IrPtO4 [P-3m1] (-1.6% biaxial strain in the (0001) plane) was studied in r²SCAN, where its electronic density of states near the Fermi level (within about 0.4 eV) equals 0.358 states/eV per atom. Within WC, titanium incorporated on the zirconium sublattice in Hf2ZrN2 [R-3m] (14.3% Ti doping) is found to have an electronic density of states near the Fermi level (within about 0.4 eV) of 0.440 states/eV per atom. Within r²SCAN, Ta substituting for Th in ThGa2 [P6/mmm] (1 in 8) (remark: doubtful) is found to have an electronic density of states near the Fermi level (within about 0.4 eV) of 0.362 states/eV per atom. SnSi4Ge5 [Cm] was studied in LAK, where its electronic density of states near the Fermi level (within about 0.4 eV) equals 0.028 states/eV per atom.